With HSE06@PBE, we obtain for the (11-20) surface of InGaN2 in R3m (10.1 Å film) an ionization potential of 6.0 eV.
Calculations on the (11-20) facet of delafossite copper indium oxide in R-3m, no. 166 (thickness t = 6.7 Å) with PBE+D3 yield an ionization potential of 4.7 eV.
With r2SCAN+rVV10, we obtain for a 2D slab of indium monosulfide in P63/mmc, no. 194 (thickness of 3 layers) an ionization potential of 6.2 eV.
Calculations on the (11-20) surface of Na3LiS4 in P-6m2 (4.3 Å film) with PBE+D3(BJ) yield an ionization potential of 3.9 eV.